Computed values

1. PbFeO2F in P4mm: GGA-PBE volume 14.8 Å³ per atom
2. Ag₃MnO₈V₂ in #12: r2SCAN+U volume 12.8 Å³ per atom